Simulation summary

According to PBEsol+SOC, NbMnCoPt [Pmmm] has a DOS near EF (about ±0.2 eV) of 0.839 states/eV per atom, a largest single-site spin moment (m_max) of 1.911 μ_B and a magnitude of the largest atomic orbital magnetic moment of 0.059 μ_B.

According to HSEsol, Al3PAs2 [P-3m1] has a DOS near EF (about ±0.2 eV) of 0.261 states/eV per atom.

At the BEEF-vdW level, Ti3Sb [Cmcm] shows a DOS near EF (about ±0.2 eV) of 1.166 states/eV per atom.

At the HSE06 level, CoUP2 [P4/nmm, tetragonal] (+3% [001] uniaxial strain, lateral dimensions fixed) shows a DOS near EF (about ±0.2 eV) of 0.385 states/eV per atom, a near-EF spin polarization of -11.17 % and a largest single-site spin moment (m_max) of 1.852 μ_B.